Computed values

With HSE06 hybrid DFT, we obtain for trigonal CdMgSTe (P3m1, no. 156) a calculated widest gap near the Fermi level of 1.313 eV and a calculated gap between filled and empty levels of 1.313 eV.

With r2SCAN meta-GGA, we obtain for a neutral Ba interstitial in BaLaTe2 (R3m) (28-atom cell, from the pure elements) a formation energy of 2.07 eV.

With vdW-DF3-opt1, we obtain for the (010) surface of Sc2S3 (Fddd) (10.3 Å film) an electron affinity of 4.62 eV.

Calculations on a neutral S vacancy (V$_\text{S}$) in triclinic Zn$_{4}$STe$_{3}$ (P1, no. 1) (32-atom cell, chemical potentials of the pure elements) with HSE06 hybrid DFT yield a formation energy of 3.50 eV.

With N12, we obtain for monoclinic PtSn$_{4}$S$_{10}$ (C2/m, no. 12) (remark: doubtful: it includes the strain energy of another functional's geometry) a formation energy of -0.35 eV/atom.

Calculations on a neutral Ga self-interstitial (Ga$_\text{i}$) in triclinic Ga$_{6}$P$_{2}$AsSb$_{3}$ (P1, no. 1) (24-atom cell, chemical potentials of the pure elements) with r2SCAN meta-GGA (remark: doubtful) yield a formation energy of 2.07 eV.

With r2SCAN+rVV10, we obtain for orthorhombic Ge$_{2}$Si$_{2}$C (Imm2, no. 44) (remark: doubtful: it includes the strain energy of another functional's geometry) a formation energy of 0.38 eV/atom.

Calculations on Pt-site Zn (Zn$_\text{Pt}$) in trigonal Al$_{3}$Pt$_{2}$ (P$\bar{3}$m1, no. 164) (8.33% Zn substitution) with DFT-LDA yield a density of states within about 0.4 eV of the Fermi level of 0.188 states/eV per atom.

With r2SCAN meta-GGA, we obtain for a (010)-oriented surface of orthorhombic Bi$_{2}$S$_{2}$Se (Immm, no. 71) (5.5-Å-thick slab) a surface energy of 0.14 J/m2.

Calculations on orthorhombic Mg$_{6}$Ba$_{2}$Si$_{2}$Ge (Amm2, no. 38) with r2SCAN meta-GGA yield a formation energy of -0.32 eV/atom.

With DFT (PBEsol), we obtain for the (100) surface of CeNi2P2 (I4/mmm) (5.8 Å film) a mean distance to the nearest neighbour of 2.348 Å, a distance between the film's outermost nuclei of 4.011 Å and a shortest distance between two atoms of 2.188 Å.

With mBEEF, we obtain for neutral antisite C on the N sublattice (C$_\text{N}$) in hexagonal Mo$_{3}$NbC$_{2}$N$_{2}$ (P$\bar{6}$m2, no. 187) (32-atom cell, chemical potentials of the pure elements) (remark: doubtful: it includes the strain energy of another functional's geometry) a formation energy of 1.44 eV.

With r2SCAN+D3(BJ), we obtain for a neutral Sn vacancy (V$_\text{Sn}$) in rhombohedral SnAl$_{2}$CdO$_{6}$ (R3, no. 146) (40-atom cell, chemical potentials of the pure elements) a formation energy of 10.69 eV.

With r2SCAN meta-GGA, we obtain for As-site P (P$_\text{As}$) in monoclinic Ga$_{4}$N$_{3}$As (Pm, no. 6) (1/4 substitution) a lattice constant a of 5.518 Å, a lattice constant b of 3.368 Å, a lattice constant c of 5.881 Å, a mean distance from the doped site to its 4 nearest neighbours of 2.247 Å and a change in volume per atom of -0.855 %.

With r2SCAN meta-GGA, we obtain for HfZrSbAs (P-3m1) a density of states within about 0.4 eV of the Fermi level of 0.297 states/eV per atom.

With HSE06 hybrid DFT, we obtain for the (010) surface of Ti3Ir2CuGaAl2 (Amm2) (18.6 Å film) a calculated band gap of 0.00 eV.

With r2SCAN meta-GGA, we obtain for tetragonal AuNbZr$_{2}$ (P4/mmm, no. 123) a volume of 20.0 Å³/atom.

Calculations on UCrO4 (P21/c) with DFT (PBEsol) yield a largest spin moment on one atom of 2.237 μB.

With MS-PBEl, we obtain for rhombohedral ZnAgPt$_{2}$Sc$_{4}$ (R$\bar{3}$m, no. 166) a density of states within about 0.4 eV of the Fermi level of 0.590 states/eV per atom.

With BEEF-vdW, we obtain for a (10$\bar{1}$0)-oriented surface of hexagonal NbTiGe (P$\bar{6}$2m, no. 189) (17.8-Å-thick slab) a work function of 4.32 eV.

Calculations on tetragonal GaAuAgTi (P4/nmm, no. 129) with TM yield a density of states within about 0.4 eV of the Fermi level of 0.614 states/eV per atom, a spin polarisation near the Fermi level of 5.81 % and a largest spin moment on one atom of 0.721 μB.

Calculations on tetragonal Hg$_{6}$CdMgS$_{8}$ (P$\bar{4}$2m, no. 111) with r2SCAN meta-GGA yield a calculated widest gap near the Fermi level of 0.485 eV and a calculated gap between filled and empty levels of 0.485 eV.

Calculations on a (0001)-oriented surface of hexagonal AgAu$_{3}$ (P6$_{3}$/mmc, no. 194) (7.2-Å-thick slab) with DFT (PBEsol) yield a density of states within about 0.2 eV of the Fermi level of 0.421 states/eV per atom.

With HSE06+D3(BJ), we obtain for Cu-site Mn (Mn$_\text{Cu}$) in orthorhombic CuAsSe$_{2}$ (Pnma, no. 62) (25% Mn substitution) (remark: doubtful: the moment doesn't fit the electron count, so bands are partly filled on this k-mesh) a calculated widest gap near the Fermi level of 0.221 eV, a calculated gap between filled and empty levels of 0.000 eV, a net spin moment of the cell of 5 μB and a largest spin moment on one atom of 4.466 μB.

Calculations on LaAg2Sn (P63/mmc) with r2SCAN+SOC (remark: doubtful: it includes the strain energy of another functional's geometry) yield a formation energy of -0.44 eV/atom.

With HSE06 hybrid DFT, we obtain for Ti3MoC3N (Cm) a calculated band gap of 0.00 eV.

With HSE06 hybrid DFT, we obtain for a (001)-oriented surface of orthorhombic Pd$_{2}$MgAs (Pnma, no. 62) (5.6-Å-thick slab) a work function of 4.55 eV.

With HSE06 hybrid DFT, we obtain for neutral antisite Ti on the Co sublattice (Ti$_\text{Co}$) (site 1 of 3) in rhombohedral Co$_{9}$WTi$_{2}$ (R3m, no. 160) (36-atom cell, chemical potentials of the pure elements) (remark: doubtful: it includes the strain energy of another functional's geometry) a formation energy of -0.35 eV.

With r2SCAN meta-GGA, we obtain for a (11$\bar{2}$0)-oriented surface of trigonal Zn$_{2}$Au$_{2}$YSr (P$\bar{3}$m1, no. 164) (4.5-Å-thick slab) (remark: doubtful) a density of states within about 0.2 eV of the Fermi level of 0.805 states/eV per atom.

Calculations on Cu-site Ag (Ag$_\text{Cu}$) in rhombohedral AlCu$_{2}$PtSc$_{4}$ (R$\bar{3}$m, no. 166) (1/8 substitution) with r2SCAN meta-GGA yield a lattice constant a of 4.657 Å, a lattice constant c of 22.98 Å, a mean distance from the doped site to its 14 nearest neighbours of 3.084 Å and a change in volume per atom of 0.988 %.

Calculations on a neutral interstitial O atom (O$_\text{i}$) in orthorhombic SnSi$_{5}$C$_{6}$ (Pmm2, no. 25) (48 atoms/cell) with HSE06 hybrid DFT yield a calculated widest gap near the Fermi level of 1.552 eV and a calculated gap between filled and empty levels of 1.552 eV.

Calculations on BaPt2Cu2Au (Cccm) with HSE06 hybrid DFT yield a bulk modulus of 104 GPa.